First-principles data

According to r2SCAN+rVV10, a single Cu adatom at a B step (with a triangular microfacet), with Ru in every second site of its edge, of Cu(111) (remark: this method missed its lab check on metal adatoms; the added element's arrangement is assumed) has a step-foot adsorption energy, E_ads = E(slab+atom) − E(slab) − E(atom) of -3.971 eV.

At the RPBE level, an adsorbed Rh monomer at a type-B step (triangular microfacet) on Ru(0001) (remark: the same calculation in r2SCAN+rVV10 missed its lab check on metal adatoms) shows a step-foot adsorption energy, E_ads = E(slab+atom) − E(slab) − E(atom) of -4.916 eV.